Simulation summary

[B3LYP-D4/C-PCM with 12 explicit outer waters] [Co(SO4)(H2O)5] in water, octahedral, quartet, ligand bound by 1 sulfuryl O; ligand, in any protonation state: sulfate: mean bond length from Co to the ligand's sulfuryl O = 2.111 Å, mean bond length from Co to water = 2.140 Å, number of hydrogen bonds donated to the outer waters = 7, number of hydrogen bonds accepted from the outer waters = 9